Computed values

Within vdW-DF2, ethanol adsorbed on clean Cu(111) (associative (non-dissociative) adsorption at 1.14 nm⁻²) is found to have a length of the shortest adsorbate-to-surface O-Cu bond of 2.38 Å.